{"compound": "B11 ZrAg", "space_group": "P4/nmm, No. 129", "method": "LDA", "elastic Debye temperature θD [K]": 322.7}